First-principles data

[GGA-PBEsol] Lu2Si2S7 in C2/m, No. 12: compression modulus = 58 GPa
[HSE06] Al2SiSe in R-3m, No. 166: compression modulus = 84 GPa